Computed values

| Crystal | Case | Functional | Remark | Initial-state oxygen 1s core-electron binding energy minus its mean value in the film without defects [eV] | Initial-state O 1s core-level binding energy shift relative to the same atom in the defect-free structure [eV] |
|---|---|---|---|---|---|
| amorphous In-Ga-Zn-O (In:Ga:Zn = 3:2:1) | O atom (bonded to 3 In and 1 Ga; 2.86 Å from the defect) at an O vacancy holding one H (charge -1; as H on metal; the missing O was bonded to 2 In and 1 Ga; nearest metals Ga at 1.7 Å, In at 1.8 Å, In at 2.2 Å, Ga at 3.1 Å and Ga at 3.4 Å) | r2SCAN | not checked against measurements; a learned potential made the glass; it may ionize in a larger cell; metals trap two of the electrons, and in HSE06 such forms are almost never as stable as charge +1; without the cell's charged background, about 0.2 eV higher per unit of positive charge; with the core hole its sign may differ | -0.23 | 0.01 |
| amorphous indium gallium oxide with an atomic In:Ga ratio of 3:1 | O atom (bonded to 2 In and 1 Ga; 2.50 Å from the defect) at interstitial H (charge -1; as a hydroxyl; nearest metals In at 2.5 Å, Ga at 2.7 Å, In at 2.8 Å, In at 2.8 Å and In at 3.1 Å) | r2SCAN | not checked against measurements; a learned potential made the glass; metals trap two of the electrons, and in HSE06 such forms are almost never as stable as charge +1; without the cell's charged background, about 0.2 eV higher per unit of positive charge; with the core hole its sign may differ | -0.09 | 0.04 |
| amorphous indium gallium oxide with an atomic In:Ga ratio of 1:5 | O atom (bonded to 1 In and 2 Ga; 3.63 Å from the defect) (the higher in shift of 2 such) at an O vacancy (charge 0; the missing O was bonded to 3 Ga; nearest metals Ga at 1.4 Å, Ga at 1.6 Å, Ga at 2.8 Å, Ga at 3.2 Å and Ga at 3.4 Å) | r2SCAN | not checked against measurements; a learned potential made the glass; with the core hole its sign may differ | -0.24 | -0.34 |
| amorphous indium zinc oxide with an atomic In:Zn ratio of 1:2 | O atom (bonded to 3 In and 1 Zn; 3.39 Å from the defect) at an O vacancy with two H 4.1 and 4.2 Å away (charge 0; as two H on metals; the missing O was bonded to 4 In; the metals nearest to the vacant site are In at 2.3 Å, In at 2.6 Å, In at 2.6 Å, In at 2.8 Å and Zn at 3.0 Å) | r2SCAN | not checked against measurements; a learned potential made the glass; with the core hole its sign may differ | 0.39 | 0.10 |